First-principles data

Q: What does r²SCAN give for Hg_Zn[0] (site 2 of 3) in CdHg₃Zn₃Te₇ (space group R3m) (42-atom cell)?
A: The calculated maximum gap around the Fermi energy is 0.263 eV and the calculated energy separation between the highest filled and lowest empty states is 0.263 eV.